First-principles data

Within HSE06 + Boltzmann transport with a constant mean free path, tetragonal SrPdSn3 (I4mm, No. 107) (relaxed using the r2SCAN functional) (remark: not checked against measurements) is found to have an orbital MR (B ⊥ I, Bλ = 100 T nm, three-axis average) of 2.7 %, an orbital MR (B ⊥ I, Bλ = 1000 T nm, three-axis average) of 60 %, an orbital Δρ/ρ (B ∥ I, three-axis average, Bℓ = 100 T nm) of 1.6 % and an orbital Δρ/ρ (B ∥ I, three-axis average, Bℓ = 1000 T nm) of 24 %. ZrMoGe (Pnma) (r2SCAN structure, axes b < a < c) was studied in LAK + Boltzmann transport with a constant mean free path (remark: not checked against measurements), where its orbital MR (B ⊥ I, Bλ = 100 T nm, three-axis average) equals 3.2 %, its orbital MR (B ⊥ I, Bλ = 1000 T nm, three-axis average) equals 82 %, its orbital Δρ/ρ (B ∥ I, three-axis average, Bℓ = 100 T nm) equals 1.3 % and its orbital Δρ/ρ (B ∥ I, three-axis average, Bℓ = 1000 T nm) equals 27 %.